DFT results

1. AgCdVSO₃ (P1): GGA-PBEsol computed smallest direct gap 1.952 eV
2. ordered BaSe₀.₇₅Te₀.₂₅ (I4/mmm), +1% strain along [110], no Poisson relaxation: PBE0 computed smallest direct gap 3.321 eV
3. GeSi₃C₃Sn (Cm), biaxially strained by -0.5% in the (010) plane: r²SCAN computed smallest direct gap 0.353 eV
4. SrCaSc₂As₂O₂ (Pm), keeping the SrCaSc₂P₂O₂ lattice: rVV10 (remark: doubtful: the gap is so narrow that the bands may be crossed or inverted) computed smallest direct gap 0.232 eV